Simulation summary

We ran r²SCAN on Zr3CN2 (space group Immm) and found that its width of hyperbolic range is 0.00 eV and its mean interband ε2 from 800 to 2500 nm is 11.
When intermetallic Mg8Au2Ga3 (space group Cmmm) is calculated with r²SCAN, the width of hyperbolic range is 0.00 eV and the mean interband ε2 from 800 to 2500 nm is 65.